Simulation summary

We ran r2SCAN on O vacancy close to the Si(111)/SiO2 interface (2-coordinated site (all Si) in amorphous SiO2, 2.2 Å away from interface 2) (remark: one site in one model; shallow levels aren't counted) and found that its stable charge state throughout the Si band gap is 0.00 e.